First-principles data

| crystal | space group | case | method | remark | result | measured |
|---|---|---|---|---|---|---|
| MgS | F-43m | - | DFT (PBEsol) | - | isotropic shear modulus μ (Hill approximation) 18.22 GPa; Young's modulus E in the Hill approximation 49.53 GPa; single-crystal elastic constant C11 71.24 GPa; single-crystal elastic constant C12 52.07 GPa; single-crystal elastic constant C44 27.99 GPa; isotropic Poisson ratio (VRH) 0.359 | - |
| rhombohedral InGaP₂ | R3̄m | (112̄0) slab, 9.9 Å film | DFT-LDA | - | electron affinity χ 4.39 eV | - |
| Ir7Co | Fm-3m | Mn substituting for Co, 1 in 4 | DFT (r2SCAN) | - | substitution energy E_sub -0.80 eV | - |
| tetragonal Y₂PdAg | P4/mmm | neutral carbon at an interstitial site (Cᵢ), 32-atom cell | HISS | - | mean density of states in a window of roughly ±0.4 eV centred on EF 0.530 states/eV per atom | - |
| SrSi2-type BaSi₂ | - | - | HISS | - | calculated widest band gap in the vicinity of the Fermi level 0.537 eV; calculated energy of the lowest unoccupied state relative to the highest occupied state 0.537 eV | BaSi2 (phase not stated): band gap 1.3 eV (indirect, approximate) |
| rhombohedral GeSb₂Te₄ | R3m | palladium incorporated on the germanium sublattice (Pd_Ge), 1 in 7 | PBE0 | - | cell spin magnetic moment 2 Bohr magnetons; largest on-site spin moment 0.575 Bohr magnetons | - |
| monoclinic ZnAl₂SnN₄ | Pm | bismuth incorporated on the tin sublattice (Bi_Sn), 1 in 4 | revM11 | - | calculated energy of the lowest unoccupied state relative to the highest occupied state 5.799 eV; cell spin magnetic moment 1 Bohr magnetons; largest on-site spin moment 0.302 Bohr magnetons | - |
| triclinic Nb₄Ru₅Ir | P1̄ | (100) slab, 8.9 Å film | hybrid DFT (HSE06) | doubtful: it includes the strain energy of another functional's geometry | surface energy per unit area 2.55 J/m^2 | - |